Computed values

compound  symmetry  system  functional  remark  defect formation enthalpy with the Fermi energy at midgap [eV]
Hg$_{2}$As$_{3}$Br  C2/c  selenium substitutional on bromine (Se$_{\mathrm{Br}}$), growth conditions giving the lowest defect formation energy  r2SCAN+rVV10 with HSE06 band edges  -  0.72
AlGaSb$_{2}$  P-4m2  carbon substitutional on antimony (C$_{\mathrm{Sb}}$), growth conditions giving the lowest defect formation energy  r2SCAN+rVV10 with HSE06 band edges  -  1.89
Ag2GaAlS4  I-4  Mg on Al's site, in the growth that favours it most  r2SCAN with HSE06 band edges  further charges may be stable  0.17
rock-salt BaS  Fm-3m  Y on Ba's site, in the growth that favours it most  r2SCAN+rVV10 with HSE06 band edges  -  -1.00
MgCu$_{2}$SiSe$_{2}$S$_{2}$  Fmm2  phosphorus substitutional on silicon (P$_{\mathrm{Si}}$), growth conditions giving the lowest defect formation energy  r2SCAN with HSE06 band edges  -  1.84
Au$_{2}$CaO$_{4}$  I4$_{1}$/a  thulium substitutional on calcium (Tm$_{\mathrm{Ca}}$), Δμ from equilibrium with the host's decomposition products  r2SCAN with HSE06 band edges  further charges may be stable  0.59
BaMoO$_{4}$ (barium molybdate)  P2$_{1}$/m  vacancy on the oxygen sublattice (V$_{\mathrm{O}}$), 2e site, x = 0.8, y = 0.25, z = 0.79, in the growth limit that most favours the defect  r2SCAN with HSE06 band edges  further charges may be stable  0.05
Al2Si2O7  C2/c  Nd on Al's site, in the growth that favours it most  r2SCAN with HSE06 band edges  further charges may be stable  2.55
NaGaO2  Pna21  Na vacancy, in the growth that favours it most  r2SCAN with HSE06 band edges  further charges may be stable  1.42
Bi$_{4}$Se$_{3}$S$_{3}$  Pmc2$_{1}$  promethium substitutional on bismuth (Pm$_{\mathrm{Bi}}$), 2b position, fractional coordinates 0.5, 0.42, 0.97, optimal growth conditions for forming the defect  r2SCAN+rVV10 with HSE06 band edges  -  0.27
AlZn$_{2}$O$_{2}$N  Cmc2$_{1}$  cobalt substitutional on zinc (Co$_{\mathrm{Zn}}$), Δμ from equilibrium with the host's decomposition products  r2SCAN with HSE06 band edges  further charges may be stable  1.76
wurtzite beryllium telluride  -  vacancy on the beryllium sublattice (V$_{\mathrm{Be}}$), growth conditions giving the lowest defect formation energy  r2SCAN with HSE06 band edges  -  0.01
In$_{2}$Ag$_{2}$TeSe$_{3}$  C2  cobalt substitutional on indium (Co$_{\mathrm{In}}$), growth conditions giving the lowest defect formation energy  r2SCAN+rVV10 with HSE06 band edges  -  0.84
Al$_{2}$CaBa$_{2}$As$_{4}$  C2/m  lanthanum substitutional on barium (La$_{\mathrm{Ba}}$), growth conditions giving the lowest defect formation energy  r2SCAN+rVV10 with HSE06 band edges  -  0.48
beta-MgMoO4  C2/m  Mo on Mg's site, site 4i at 0.2 0 0.36, in the growth that favours it most  r2SCAN with HSE06 band edges  further charges may be stable  0.48
Sr$_{3}$Ge$_{2}$B$_{6}$O$_{16}$  P-1  nitrogen substitutional on oxygen (N$_{\mathrm{O}}$), 2i site at (0.29, 0.96, 0.69), under the growth conditions most favorable for the defect  r2SCAN with HSE06 band edges  -  2.16